Q: What does r2SCAN give for a substitutional gallium impurity at the hafnium site neighboring an oxygen vacancy defect in hafnium zirconate (HfZrO₄) (No. 7) (2Hf+1Zr-coordinated O site (mean 2.11 Å), net spin polarization 0 μB in the -1 charge state and 1 μB in the -2 charge state) (remark: such energies were too low in their lab check)?
A: The vertical photoionization energy (electron release from charge -2) is 1.03 eV.